First-principles data

Calculations on Si2Se (Cmcm, orthorhombic) with r2SCAN+D4 yield a Γ_4ph/Γ_total of heat-carrying phonons at room temperature (r2SCAN, BTE) of 12.0 % and a Λ at κ_cum/κ_L = 0.5 (r2SCAN phonon BTE, 300 K) of 53.1 nm.
With r2SCAN meta-GGA, we obtain for Ba4NdIr3O12 (C2/m, monoclinic) (remark: 4f levels left out) a calculated smallest direct gap of 0.14 eV.
Calculations on La2CoC (Immm, orthorhombic) with r2SCAN meta-GGA yield a magnetic moment per atom of 0.00 Bohr magnetons per atom.
Calculations on Nb2NiSi2 (Immm, orthorhombic) with r2SCAN meta-GGA yield a formation energy per atom of -0.77 eV per atom.
Calculations on CaZnO2 (R-3m, rhombohedral) with r2SCAN meta-GGA yield a lattice contribution to the thermal conductivity at room temperature, maximized over direction (Boltzmann equation, r2SCAN functional) of 4.45 W/m-K and a r2SCAN gain in phonon thermal conductivity at room temperature with all elements monoisotopic of 0.71 %.
With HSE06+D3, we obtain for CsKTe (P4/nmm, tetragonal) a magnetic moment per atom of 0.00 Bohr magnetons per atom.
With r2SCAN meta-GGA, we obtain for Fe7Al (Im-3m, cubic) a maximum local moment m_max of 2.75 μ_B, a magnetic polarization J of 2.19 T, an abs((N_↑ − N_↓)/(N_↑ + N_↓)) at E_F of 18 % and an energy gain of the FM state over the most stable alternative spin configuration of 156 meV per magnetic atom.
Calculations on Cu2HgSiSeS3 (Pmn21, orthorhombic) with r2SCANh yield a magnetic moment per atom of 0.00 Bohr magnetons per atom.
Calculations on Sr2ZnAsN (P21/m, monoclinic) with r2SCAN+rVV10 yield a lattice thermal conductivity along the a axis at room temperature from the Boltzmann transport equation with r2SCAN of 3.61 W/m-K, a b-axis κ_l at room temperature obtained by solving the BTE with the r²SCAN functional of 5.68 W/m-K, a c-axis κ_lat at room temperature from first-principles Boltzmann transport (r²SCAN) of 2.83 W/m-K, a Λ at κ_cum/κ_L = 0.5 (r2SCAN phonon BTE, 300 K) of 26.3 nm, a Tr(κ_L)/3 of the isotopically pure material at room temperature (BTE, r2SCAN functional) of 4.16 W/m-K and a Γ_4ph/Γ_total of heat-carrying phonons at room temperature (r2SCAN, BTE) of 7.5 %.
Calculations on ScTaRu2 (Fm-3m, cubic) with Eliashberg theory (on r2SCAN's linear response, with PBEsol's spin-orbit correction) yield a linear specific heat coefficient γ_el (r2SCAN, incl. any SOC correction) of 0.90 mJ/(mol K²), a r2SCAN superconducting critical temperature from the anisotropic Eliashberg equations with any spin–orbit coupling (SOC) correction applied of 0.0 K, an electron-phonon mass enhancement parameter λ of 0.05, an isotropic Eliashberg T_c (r2SCAN, SOC-corrected where applicable) of 0.0 K, an electron–phonon coupling constant times mean square phonon energy (r2SCAN, including any spin–orbit correction) of 30 meV² and a logarithmic average phonon frequency ω_log of 20.9 meV.
With r2SCAN meta-GGA, we obtain for MnCo (R-3m, rhombohedral) a shear modulus G of 63 GPa and an E of 163 GPa.
With r2SCAN+D4, we obtain for WTeS (P-3m1, trigonal) a crystallographic density D_x of 8.72 g/cc and a formation energy ΔE_cp relative to the most competing phases of 100 meV per atom.
With r2SCAN meta-GGA, we obtain for C14 MgCo2 (0001) a WF of 3.39 eV.
With Boltzmann equation in the hybrid HSE06, we obtain for MgZn4S5 (P3m1, trigonal) a HSE06 Boltzmann-transport lattice thermal conductivity anisotropy (highest/lowest direction) at room temperature of 1.82, a smallest principal value of the lattice thermal conductivity tensor at room temperature (HSE06) of 12.3 W/m-K, a mean frequency-normalised phonon linewidth at room temperature from HSE06 Boltzmann transport of 1.69 % and a mean phonon thermal conductivity at room temperature from Boltzmann transport with the HSE06 hybrid functional of 19.11 W/m-K.
With AMSET without the carriers' screening of phonons (r2SCAN's bands fitted to HSE06's, with spin-orbit coupling), we obtain for MgHgZn2Se4 (I-42m, tetragonal) a polar optical phonon (POP) fraction of intrinsic electron scattering at 600 K of 97 %, an AMSET n-type PF_best/PF_worst at 600 K and the optimal doping for the best axis of 1.1, a peak n-type thermoelectric power factor S²σ at 600 K along the most favorable axis, from AMSET of 3.4 μW/(cm K²), an AMSET n-type conductivity at 600 K for n = 10¹⁹ cm⁻³ of 126 S/cm and a μ_n from AMSET at 600 K and 10¹⁹ electrons/cm³ of 78 cm2/V·s.
With HSE06 hybrid DFT, we obtain for MgSn2O3 (Cmcm, orthorhombic) a calculated bandgap of 1.54 eV.